Computed values

When acetic acid adsorbed on bare Cu(110) (coverage 0.93 per nm², intact) is calculated with rev-vdW-DF2, the shortest bond from adsorbate O to surface Cu is 2.03 Å.